DFT results

Task: estimate the r2SCAN+rVV10 result for one adsorbed S atom on an Au(100) substrate.
Answer: shortest adatom–Au bond length at the saddle point of the hop with the lowest activation energy 2.31 Å, transition-state height above the clean surface's topmost atom, for the lowest-barrier hop 1.74 Å, QTAIM (Bader) charge at the saddle point of the lowest-barrier hop -0.34 e and abs(ms) of the adatom from Hirshfeld partitioning, saddle point of the lowest-barrier hop 0.00 μ_B